Simulation summary

Compound	Space group	Case	Theory	Result	expt.
greenockite (CdS)	-	(11-20) surface plane, 6.3 Å film	GGA-PBE	conduction band minimum below the vacuum level 4.1 eV	CdS (P63mc): electron affinity = 4.5 eV
YB2C2	P4/mbm, tetragonal	point defect V_C^0, 40-atom cell	r²SCAN	mean outward displacement of first-shell atoms from the defect site 0.070 angstrom; maximum host-atom displacement Δr_max 0.531 angstrom	-
TiTaNbC3	Cm, monoclinic	point defect V_Nb^0, under +0.75% of biaxial strain in the (10-10) plane, 24-atom cell, from the pure elements	LDA	energy of formation 6.1 eV	-
ordered Sb2Se1.5Te1.5	C2/m, monoclinic	nanosheet, 1 layer	PBE+D3(BJ)	energy of cleavage 0.4 J/m^2	-
ordered In0.25Ga0.75Se	P3m1, trigonal	point defect V_Ga^0 (site 1 of 3), under -1% of biaxial strain in the (0001) plane, 32-atom cell	PBE+D3(BJ)	mean outward displacement of first-shell atoms from the defect site -0.456 angstrom; maximum host-atom displacement Δr_max 0.823 angstrom	-
TaW2	-	slab model of the (001) surface, about 14 Å thick ({110} on the underlying cubic axes), with Re for the outermost W	GGA-PBEsol	electron work function 4.8 eV	-
CoAl	-	(100) film, about 8 Å thick (on the ordered crystal's own axes), with Ge for the outermost Al	r²SCAN	net magnetic moment μ 0.7 Bohr magnetons per atom	-
ZrTiN	Pmn21, orthorhombic	-	GGA-PBEsol	average DOS within approximately ±0.2 eV of the Fermi level 0.513 states/eV per atom	-